Calculations on a bilayer of GaSe-type GaInS2 (S-In-Ga-S from the bottom) on HfSe2 in AbC CbbC stacking (site letters run upward, cations lowercase and anions uppercase, layers constrained to equal in-plane lattice constants) with LDA (remark: not checked against measurements) yield an energy relative to AbC AccA stacking of 68.81 meV per unit cell, an interlayer spacing between the facing atomic planes of 3.528 Å and an electrostatic potential step (vacuum above minus below) of 456.5 mV. Calculations on a bilayer of GaSe-type Ga2SSe (S-Ga-Ga-Se from the bottom) on PtSe2 with its upper layer shifted 5/12 of the cell's long diagonal from AbC CbbC stacking (sites lettered from the bottom, anions in capitals, strained to a common lattice, AbC AccA is at 1/3) with r²SCAN+rVV10 (remark: not checked against measurements) yield an energy relative to AbC AccA stacking of 9.02 meV per unit cell, an interlayer spacing between the facing atomic planes of 3.218 Å and an electrostatic potential step (vacuum above minus below) of 343.3 mV. Calculations on a bilayer of GaSe-type Ga2SeTe (Te-Ga-Ga-Se from the bottom) on ZrSe2 with its upper layer shifted 5/12 of the cell's long diagonal from AbC CbbC stacking (A/B/C positions listed from the lowest plane, anions capitalized, commensurate cell from straining to a common lattice, AbC AccA is at 1/3) with r²SCAN+rVV10 (remark: not checked against measurements; rough, as the gap is nearly or fully closed) yield an energy relative to AbC AccA stacking of 11.19 meV per unit cell, an interlayer spacing between the facing atomic planes of 3.382 Å and an electrostatic potential step (vacuum above minus below) of -209.9 mV. With rev-vdW-DF2, we obtain for a bilayer of GaSe-type Ga2SSe (S-Ga-Ga-Se from the bottom) on ZrS2 in AbC BaaB stacking (site letters run upward, cations lowercase and anions uppercase, layers constrained to equal in-plane lattice constants) (remark: not checked against measurements; sensitive to the choice of valence shells) an energy relative to AbC AccA stacking of 11.53 meV per unit cell and an interlayer spacing between the facing atomic planes of 3.071 Å. With optB86b-vdW, we obtain for an antiparallel bilayer of GaSe-type AlSe on ZrS2 in AbC CbbC stacking (sites lettered from the bottom, anions in capitals, strained to a common lattice) (remark: not checked against measurements; sensitive to the choice of valence shells) an energy relative to AbC AccA stacking of 68.67 meV per unit cell and an interlayer spacing between the facing atomic planes of 3.621 Å.